Computed values

Compound, Space group, Theory, Result, lab value
Pd3Na2S4, "Fmmm, no. 69", r2SCAN+rVV10, formation energy -0.67 eV per atom, -
BeICl, I212121, rev-vdW-DF2, density 3.53 g/cm³, -
Ga4MgLi, "P-6m2, no. 187", DFT (r2SCAN), density 4.84 g/cm³; energy above competing phases -14 meV/atom; cohesive energy 2.68 eV/atom; states at Fermi level 0.23 per eV per atom, -
antifluorite Be2B, -, DFT (r2SCAN), formation energy 0.05 eV per atom, formation enthalpy -16.7 kcal/mol (298 K)
PdSnS, P213, derived from perturbation theory for the dielectric response (r2SCAN), largest principal refractive index 5.25; mean Born charge of Pd -2.10 e, -
NeHg2SbF6, P-1, r2SCAN+rVV10, density 6.25 g/cm³; cohesive energy 2.78 eV/atom; states at Fermi level 0.038 per eV per atom, -
OsMn3Ta2C, "P4/mmm, no. 123", "r2SCAN, from the Fermi surface", mean plasma frequency 3.79 eV, -
GaPdLu, "Pnma, no. 62", DFT (r2SCAN), density 10.44 g/cm³; energy above competing phases -51 meV/atom; cohesive energy 4.67 eV/atom; states at Fermi level 0.50 per eV per atom, -